Within PET-MAD-S 1.6 (machine-learned potential), ordered Al0.25In0.75P in P-43m (uniaxial strain ∥ [111]: -2%) is found to have a strain energy per atom of 3.372 meV atom⁻¹ and a tension-positive uniaxial stress of -2.227 GPa.

GaN in R3m (+1.6% biaxial strain in the (0001) plane, other dimensions held) was studied in DFT (r2SCAN), where its strain energy per atom equals 8.723 meV atom⁻¹ and its average in-plane stress (tensile positive) equals 7.413 GPa.